* Ba₃Mg₄La (space group #123), Zr incorporated on the La sublattice, 1 in every 4 substituted: r2SCAN+D3(BJ)-ATM density of states within about 0.4 eV of the Fermi level 0.921 states/eV per atom
* MnPdPt3Zn3 (space group Pmmm): r2SCAN+rVV10 density of states within about 0.4 eV of the Fermi level 0.226 states/eV per atom, spin polarisation near the Fermi level -12.10 %, largest spin moment on one atom 4.146 μB, energy of mixing from MnPd4Zn3 and MnPt4Zn3 in the Pmmm structure -12.59 meV/atom
* SmRh₂Ge₂(100) (space group #139), 4.1 Å thick: HISS work function 4.30 eV
* LaTiSb₂ (space group #129): r2SCAN meta-GGA lattice constant a 4.305 Å, lattice constant c 11.53 Å
* AgGaSO (space group #24): DFT-LDA (remark: doubtful: it includes the strain energy of another functional's geometry) energy of mixing from AgGaS2 and AgGaO2 in the I-42d structure 20.40 meV/atom
* SrHOI(010) (space group #62), 8.4 Å thick: r2SCAN+D3(BJ) ionization potential 5.52 eV
* Mg₂Zn₈Se₂Te₅S₃ (space group #6): DFT (PBEsol) mean distance from Te to its 4 nearest neighbours 2.625 Å, mean distance from S to its 4 nearest neighbours 2.400 Å
* Eu₂PBr(101̄0) (space group #166), 7.3 Å thick: DFT (PBEsol) work function 2.78 eV
* TaNbMoMn(110) (space group #216), 8.8 Å thick: HSE06 hybrid DFT density of states within about 0.2 eV of the Fermi level 0.554 states/eV per atom
* HInO2 (space group P213): HSE06 hybrid DFT theoretical widest gap near the Fermi level 3.389 eV, theoretical gap between filled and empty levels 3.389 eV [experiment: HInO2 (phase not stated): band gap = 3.7 eV]
* AgH₃NBr(010) (space group #11), 14.8 Å thick: rev-vdW-DF2 ionization potential 5.38 eV
* Sn₄PtS₉Se (space group #8), ultrathin sheet, 2 layers thick: HSE06+D3(BJ) theoretical band gap 2.34 eV
* Hf₂ZrNi(110) (space group #123), 4.5 Å thick: HSE06 hybrid DFT density of states within about 0.2 eV of the Fermi level 0.754 states/eV per atom
* UReB₄(010) (space group #65), 13.9 Å thick: HSE06 hybrid DFT (remark: doubtful: it includes the strain energy of another functional's geometry) surface energy 2.95 J/m²
* Sc₄Pd₂CuGa (space group #166), Ge incorporated on the Ga sublattice, 1 in every 4 substituted: r2SCAN meta-GGA density of states within about 0.4 eV of the Fermi level 0.628 states/eV per atom
* BaO₈Cl₂ (space group #70): MVS theoretical widest gap near the Fermi level 6.916 eV, theoretical gap between filled and empty levels 6.916 eV
* skippenite (Bi₂Se₂Te) (space group #166), As incorporated on the Bi sublattice, 1 in every 14 substituted: HSE06 hybrid DFT (remark: doubtful: it includes the strain energy of another functional's geometry) substitution energy 0.81 eV
* SnGe3 (space group P-6m2), Ga substituting for Ge (site 4 of 6), 1 in 36: r2SCAN meta-GGA substitution energy 0.17 eV
* Hf₂TiS₅Se, Sb incorporated on the Hf sublattice (next to 6 S) in a sheet, doped with 25% antimony: r2SCAN meta-GGA work function 6.07 eV
* Zr₂CoGa(010) (space group #11), 5.6 Å thick: r2SCAN meta-GGA density of states within about 0.2 eV of the Fermi level 0.992 states/eV per atom
* RhAl₃ (space group #194): r2SCAN meta-GGA formation energy -0.70 eV per atom
* RuNi₄Al₅(100) (space group #12), 5.9 Å thick: DFT (PBEsol) work function 4.40 eV
* LaRhP (space group #194): DFT (PBEsol) theoretical band gap 0.00 eV [experiment: LaRhP (phase not stated): band gap = 0 eV (a metal, no gap)]
* CaPt₃Al₂ (space group #191): vdW-DF2 shear modulus (Hill average) 51.78 GPa, Young's modulus (Hill average) 134.2 GPa, elastic constant C11 170.3 GPa, elastic constant C12 59.11 GPa, elastic constant C13 82.50 GPa, elastic constant C33 208.7 GPa